First-principles data

formula & space group & theory & resistivity times mean free path along worst axis [×10⁻¹⁶ Ω m²] & spin polarisation of current [%] \\
\hline
tetragonal Y$_5$Sn$_3$ & I4/mcm, no. 140 & DFT-r2SCAN & 79.6 & -18 \\
orthorhombic Fe$_3$Ni & Immm, no. 71 & DFT-r2SCAN & 8.98 & 60 \\